Calculated properties

r2SCAN meta-GGA predicts that As2NbNi (Pnma) has a net spin moment of 0.00 μB/atom.
r2SCAN meta-GGA gives CuGe4Zr2 (Cmcm) a lowest principal value of ρ_e-ph at 300 K from the r2SCAN functional of 20.43 uOhm cm.
r²SCAN+rVV10 gives Mg3SSe2 (Cc) a r2SCAN Boltzmann-transport lattice thermal conductivity κ_l along the best-conducting direction at 300 K of 13.39 W/m-K.
r2SCAN meta-GGA predicts that BiO4Sc (P2/c) has a ΔH_f of -2.14 eV/atom.
HSEsol gives Al3As4Ga (P-43m) an ε_s of 10.7.
Boltzmann equation in r²SCAN+U predicts that Mg30NiO32Y (P4/mmm) has a mean relative phonon linewidth at 300 K (BTE, r2SCAN+U) of 1.11 %.
HSE06 with spin-orbit coupling gives FeP4 (C2221) a HSE06 single-axis weight of the spin polarisation at the bottom of the conduction band of 100 %, a spin splitting at the bottom of the conduction band with the HSE06 hybrid functional of 36 meV, a HSE06+SOC band gap of 1.80 eV, a single-axis spin fraction at the valence band edge in HSE06 of 70 %, a spin splitting at the top of the valence band with the HSE06 hybrid functional of 0.000 meV and a VBM k-linear spin-splitting strength (HSE06+SOC) of 0.05 eV Å. As measured, FeP4 (monoclinic, P21/c) has a band gap of 0.32 eV (300 K, thermal gap, twice the resistivity activation energy, resistivity vs temperature).
r2SCAN meta-GGA predicts that Rh5Ge3 (Pbam) has a width of the hyperbolic energy window of 0.00 eV, a CIELAB chroma of 3, a CIE L* of 80, an a* (CIE 1976 L*a*b*) of 0.00, a color coordinate b* of 3 and a plasma energy (minimum over polarisation directions) of 2.07 eV.